Computed values

Q: What does DFT (LDA) give for the (110) surface of Heusler MnNi2Sb (Fm-3m) (6.2 Å film)?
A: The DOS within ~0.2 eV of E_F is 0.733 states/eV per atom, the spin polarisation of the electronic states near the Fermi level is -17.29 % and the largest on-site spin moment is 3.499 Bohr magnetons.

Task: estimate the DFT-r2SCAN result for Hf2ZrC3 (P-3m1).
Answer: DOS within ~0.2 eV of E_F 0.123 states/eV per atom

Q: What does DFT (LDA) give for a nanosheet of Hf3S5Te (Cm) (1 layer) (remark: doubtful)?
A: The DOS within ~0.2 eV of E_F is 0.126 states/eV per atom.

Q: What does DFT (LDA) give for the (110) surface of CoNiGeSi (P4mm) (6.6 Å film)?
A: The DOS within ~0.2 eV of E_F is 0.661 states/eV per atom.

Task: estimate the DFT-PBE result for half-Heusler MnPtSb (110) (8.8 Å film).
Answer: DOS within ~0.2 eV of E_F 0.382 states/eV per atom, spin polarisation of the electronic states near the Fermi level 42.11 % and largest on-site spin moment 3.969 Bohr magnetons

Q: What does DFT-r2SCAN give for the (010) face of PdNiSi2 (palladium nickel silicide) (P21/m) (5.1 Å film) (remark: doubtful)?
A: The DOS within ~0.2 eV of E_F is 0.350 states/eV per atom.

Task: estimate the DFT (LDA) result for a nanosheet of HfSeTe (P3m1) (3 layers).
Answer: DOS within ~0.2 eV of E_F 0.227 states/eV per atom

Q: What does DFT-PBEsol give for NiAsP (010) (Pca21) (11.1 Å film) (remark: doubtful)?
A: The DOS within ~0.2 eV of E_F is 0.141 states/eV per atom.

Q: What does DFT (LDA) give for IrPtGe2 (Pmc21)?
A: The DOS within ~0.2 eV of E_F is 0.168 states/eV per atom.

Task: estimate the DFT-PBEsol result for beryllium (11-20) (P63/mmc) (10.2 Å film).
Answer: DOS within ~0.2 eV of E_F 0.082 states/eV per atom

Task: estimate the DFT-r2SCAN result for a (110)-oriented film of PdAsSe (about 9 Å thick).
Answer: DOS within ~0.2 eV of E_F 0.417 states/eV per atom

Task: estimate the DFT-r2SCAN result for the (11-20) face of NbMoN2 (niobium molybdenum nitride) (P-6m2) (4.3 Å film).
Answer: DOS within ~0.2 eV of E_F 0.569 states/eV per atom

Task: estimate the DFT-PBEsol result for the (11-20) surface of TaCu (R-3m) (8.3 Å film) (remark: doubtful).
Answer: DOS within ~0.2 eV of E_F 0.865 states/eV per atom

Task: estimate the vdW-DF result for C49 hafnium disilicide (001) (5.5 Å film) (remark: doubtful).
Answer: DOS within ~0.2 eV of E_F 0.449 states/eV per atom

Task: estimate the DFT-PBEsol result for the (110) face of Pt-Sn compound PtSn4 (Ccce) (11.2 Å film).
Answer: DOS within ~0.2 eV of E_F 0.450 states/eV per atom

Q: What does DFT-PBE give for ordered NiGe0.5Si0.5 (010) (Pmn21) (5.3 Å film)?
A: The DOS within ~0.2 eV of E_F is 0.639 states/eV per atom.

Q: What does LDA+SOC give for ordered Hf0.5Zr0.5SeTe (P2/m)?
A: The DOS within ~0.2 eV of E_F is 0.203 states/eV per atom.

Q: What does PW91 give for the (100) face of CuAs2 (copper arsenide) (Pnnm) (7.1 Å film)?
A: The DOS within ~0.2 eV of E_F is 0.352 states/eV per atom.

Task: estimate the PW91 result for the (001) surface of Ta2WSi6 (C222) (19.6 Å film).
Answer: DOS within ~0.2 eV of E_F 0.491 states/eV per atom

Task: estimate the DFT-PBE result for TiPtSi2 (titanium platinum silicide) (Pmn21).
Answer: DOS within ~0.2 eV of E_F 0.423 states/eV per atom

Task: estimate the vdW-DF result for MoAlB MAB phase (001) (Cmcm) (4.6 Å film).
Answer: DOS within ~0.2 eV of E_F 0.674 states/eV per atom

Task: estimate the DFT-PBE result for TiNb3C2N2 (P-6m2).
Answer: DOS within ~0.2 eV of E_F 0.434 states/eV per atom, modulus of rigidity (Hill average) 123.7 GPa, Young's modulus E in the Hill approximation 324.9 GPa, second-order elastic constant C11 535.9 GPa, second-order elastic constant C12 172.7 GPa and second-order elastic constant C13 152.0 GPa

Q: What does DFT (LDA) give for pyrite-type nickel disulfide (001) (8.3 Å film)?
A: The DOS within ~0.2 eV of E_F is 0.601 states/eV per atom.

Q: What does DFT-PBE give for the (110) surface of TiWRu2 (P4/mmm) (10.4 Å film)?
A: The DOS within ~0.2 eV of E_F is 0.989 states/eV per atom.